Computed values

Within HSE06 on r2SCAN geometries, an O atom (bonded to 2 In and 2 Zn; to 1 In and 2 Zn without the defect; 3.51 Å from the defect) at interstitial H (charge -1; as a hydroxyl; nearest metals Zn at 2.5 Å, Zn at 2.7 Å, In at 2.7 Å, In at 3.0 Å and In at 3.0 Å) in amorphous In-Zn oxide (In:Zn = 2:1) (remark: such values missed their lab check; a learned potential made the glass; the structure isn't a minimum in HSE06; it may ionize in a larger cell; metals trap two of the electrons, and in HSE06 such forms are almost never as stable as charge +1; includes a lasting rearrangement of the glass) is found to have a quadrupole coupling C_Q of ¹⁷O of 4.16 MHz.